When zinc-blende AsGa [F-43m] (-1.6% biaxial strain parallel to (001)) is calculated with HSE06@PBE, the theoretical direct band gap is 0.961 eV. In experiments on unstrained AsGa (F-43m), the band gap is 1.43 eV (bulk). When MgSiTe3 [#8] (external pressure of 1.5 GPa) is calculated with r²SCAN (remark: doubtful: the gap is so narrow that the bands may be crossed or inverted), the theoretical direct band gap is 0.267 eV.